When the reaction O-[C5H13O2Si]* + MoO2Cl2 → O-MoO2Cl* + [C5H13O2Si]Cl* at a full inhibitor layer of trimethoxy(propyl)silane (bound by Si(nPr)(OMe)3 + H* → SiC5H13O2* + CH4O; 2.3 per nm²), less one molecule per cell, on hydroxylated ZrO2(-111) in the monoclinic phase, with 4.5 bridging OH/nm² (surface cell area 1.33 nm²) is calculated with r2SCAN+rVV10, the reacting Si-Cl distance at the transition state is 2.64 Å, the reacting Mo-O distance at the transition state is 1.82 Å, the reacting Si-O distance at the transition state is 2.31 Å and the reacting Mo-Cl distance at the transition state is 2.82 Å.